Formula & Space group & Theory & Result \\
\hline
Be$_3$CdSe$_2$Te$_2$ & No. 160 & GGA-PBEsol & C$_{13}$ 33.73 GPa; C$_{33}$ 133.0 GPa; C$_{44}$ 27.02 GPa; isotropic Poisson ratio (VRH) 0.275; longitudinal wave velocity of the polycrystalline aggregate 4.444 km/s; v$_t$ (polycrystal) 2.474 km/s \\
V$_2$W & No. 164 & GGA-PBEsol & C$_{13}$ 200.3 GPa; C$_{33}$ 320.7 GPa; C$_{44}$ 78.81 GPa; ħω_p (directional average) 6.651 eV; intraband plasma energy for polarisation parallel to the basal plane 6.702 eV; bare c-axis plasma frequency ω$_p$,c 6.545 eV \\